Simulation summary

r2SCAN predicts that the (001) surface of Ba2CuP2O8 (C2/m) (19.8 Å film) (remark: not the ground state) has a theoretical bandgap of 1.33 eV.